Simulation summary

Crystal, Case, Theory, Remark, Result
amorphous Hf0.5Zr0.5O2 on amorphous SiO2, O atom (bonded to 3 Zr at 2.02 to 2.20 Å; 2.1 Å from the defect's centre; 5.1 Å into the amorphous Hf0.5Zr0.5O2 from the interface) at an O vacancy (charge +2; 5.6 Å into the amorphous Hf0.5Zr0.5O2 from the interface) in a stack, PBEsol ΔSCF on HSE06 geometries, atoms' shifts narrowly missed their lab check; one small model of the interface; includes a wider rearrangement of the stack, core-level O 1s binding-energy shift (relative to the mean line inside the amorphous Hf0.5Zr0.5O2 without the defect) 0.26 eV; initial-state part of the O 1s shift (relative to the mean line inside the amorphous Hf0.5Zr0.5O2 without the defect) 0.31 eV; final-state (screening) part of the O 1s shift (relative to the mean line inside the amorphous Hf0.5Zr0.5O2 without the defect) -0.05 eV
amorphous Ga2O3, "O atom (neighbours Ga at 1.84 Å (which has 4 O), Ga at 1.89 Å (5 O), Ga at 2.13 Å (5 O); 2.47 Å from the defect) at an O vacancy with one H 2.9 Å away (charge -1; as H on metal; the missing O was bonded to 3 Ga; the metals nearest to the vacant site are Ga at 1.3 Å, Ga at 1.6 Å, Ga at 2.6 Å, Ga at 3.5 Å and Ga at 3.5 Å)", HSE06 ΔSCF on r²SCAN geometries, "not checked against measurements; a learned potential made the glass; metals trap two of the electrons; without the cell's charged background, about 0.2 eV higher per unit of positive charge", core-level O 1s binding-energy shift (relative to its element's mean in the defect-free film) -1.10 eV